Simulation summary

HSE06 on r2SCAN+rVV10 geometries gives rutile TiO2 with 1 Si for Ti in 8 formula units ((110) film clamped to the lattice of IrO2, space group Cm) (remark: not checked against measurements; for one orientation of the dopants) a calculated E<sub>gap</sub> of 3.7 eV. transition-state theory on HSE06-D3(BJ)//r2SCAN+rVV10 gives the reaction OH* + AcOH → OAc* + H2O (AcOH = acetic acid) on amorphous HfO2 with 6.7 OH per nm² (1.19 nm² cell, gas at 10 Pa) (remark: r2SCAN+rVV10 missed its lab check on sticking probabilities; one patch of a glass that a learned potential made; with estimated vibrations) an Arrhenius activation energy of the reaction from the adsorbed state at 250 °C of 0.21 eV, a log10 of the first-order rate constant for reaction of the adsorbed species, in s⁻¹, at 250 °C of 11.1, a log10 of the back-reaction rate constant in s⁻¹ at 250 °C of 12.9 and a log10 of the probability of reaction per gas-surface collision at 250 °C of 0.0. B3LYP-D4/C-PCM predicts that the aqueous cleavage of the Si-O bond of Si(OSi(OH)3)(OH)2-OSi(OH)3 (a cluster model of SiO2) by OH⁻ (associative pathway, 3 additional explicit waters, etchant concentration 1 mol/L) (remark: this method missed its lab check) has a free energy rise between the two structures that determine the ωB97M-V barrier (25 °C) of 70.9 kJ mol⁻¹. DFT-PBEsol predicts that Ti-doped antipolar orthorhombic Pbca Hf<sub>0.5</sub>Zr<sub>0.5</sub>O<sub>2</sub> with 6.25% of the cation sites occupied by Ti (Hf<sub>15</sub>Zr<sub>15</sub>Ti<sub>2</sub>O<sub>64</sub> SQS supercell, one configuration, matched to the polar phase's (001) plane at -2% biaxial strain, own lowest-energy orientation) (remark: not checked against measurements) has a short lattice constant of the pseudocubic cell of 4.914 Å, an intermediate pseudocubic lattice constant of 5.129 Å and a longest cell edge in the pseudocubic setting of 5.219 Å. ωB97X-D3(BJ) predicts that gaseous WF2Cl2 (name: dichlorodifluorotungsten) has a net Hirshfeld charge on the W atom of 0.69 e, a Hirshfeld (stockholder) charge of each F atom of -0.20 e, a Hirshfeld (stockholder) charge of each Cl atom of -0.14 e, a Hirshfeld spin population on the W atom of 1.53, a Hirshfeld ρ<sub>s</sub> per F atom of 0.09 and a Hirshfeld ρ<sub>s</sub> per Cl atom of 0.14. detailed balance with unit sticking on rev-vdW-DF2 gives AlH<sub>2</sub>(acac)(ads) on Rh(111) (acac: acetylacetonate) (remark: this method missed its lab check on binding energies; some starts fell apart, so it may be short-lived) a common logarithm of the desorption rate coefficient k<sub>des</sub> in s⁻¹ at 200 °C of -8.7, a common logarithm of the desorption rate coefficient k<sub>des</sub> in s⁻¹ at 300 °C of -3.8 and a common logarithm of the desorption rate coefficient k<sub>des</sub> in s⁻¹ at 400 °C of -0.5. HSE06 ΔSCF on r2SCAN+rVV10 geometries gives a Cl atom (in BClH2N; bonded to B) of the adsorbed product of the step N-BCl2* + NH3 → N-BCl(NH2)* + HCl (earlier: BCl3 binds at N-H and loses Cl as HCl) on β-Si<sub>3</sub>N<sub>4</sub>(0001) surface with 6.0 NH<sub>2</sub> and 6.0 NH groups per nm² (areal coverage of 0.67 per square nanometer) (remark: its lab check passed, but had no case like this; the product may have lower forms) a binding energy E<sub>b</sub> of the chlorine 2p3/2 level with respect to the vacuum level of the surface without adsorbates (calibrated to one measured line) of 203.64 eV. transition-state theory on optB88-vdW//r2SCAN+rVV10 (no better than guessing on published processes) gives the initial uptake of dimethylbis(methylcyclopentadienyl)hafnium with no inhibitor on amorphous WO3 with 4.1 OH per nm² (a model of tungsten's native oxide) versus amorphous SiO2 with 4.1 OH per nm² (precursor at 10 Pa) (remark: r2SCAN+rVV10 missed its lab check on sticking probabilities; first steps on ideal surfaces, not a film's selectivity; one patch of a glass that a learned potential made; the slab has a lower form; this approach missed its lab check on selectivity) a log10 of the uptake rate on oxidised W over that on SiO<sub>2</sub> at 150 °C of 0.0, a log10 of the uptake rate on oxidised W over that on SiO<sub>2</sub> at 250 °C of 0.1 and a log10 of the uptake rate on oxidised W over that on SiO<sub>2</sub> at 350 °C of 0.4.